Formula & Symmetry & Case & Method & Remark & Result \\
\hline
cubic WO₃ & - & -3% [110] uniaxial strain & PBEsol & - & lowest optical phonon at the zone centre (negative if imaginary) -291.9 cm⁻¹ \\
Ag3In4 & I4/mmm & -1.5% biaxial strain in the (001) plane & LDA & - & lattice constant a 3.033 Å; lattice constant c 29.84 Å; density 9.473 g/cm³; mean distance to the nearest neighbour 2.964 Å; shortest distance from Ag to its first shell of neighbours 2.954 Å; longest distance from Ag to its first shell of neighbours 3.033 Å \\
Sc₅InN₆ & C2/m, monoclinic & - & PET-MAD-S 1.6 (machine-learned potential) & - & formation energy -1.84 eV per atom \\
HgF2 & Fm-3m & - & GW (G₀W₀@PBE) & - & theoretical smallest direct gap 2.680 eV \\
PdNiGe2 & Pmn21 & -1% uniaxial strain along [001] & PBE & - & density of states within about 0.2 eV of the Fermi level 0.322 states/eV per atom; energy relative to the unstrained cell 0.445 meV/atom; uniaxial stress, positive in tension -0.981 GPa \\
rock salt ZrN & Fm-3m, cubic & - & PBE & - & density of states within about 0.2 eV of the Fermi level 0.322 states/eV per atom; mean Fermi velocity 10.45 10⁵ m/s \\
ZrGeSi₂O₈ & Pm, monoclinic & - & PBEsol & - & hole mass (harmonic mean over directions) 1.665 m_e \\
CrSe₂ & Pa-3, cubic & - & PBE & doubtful: it includes the strain energy of another functional's geometry & energy relative to the octahedral (1T) structure 78.72 meV/atom \\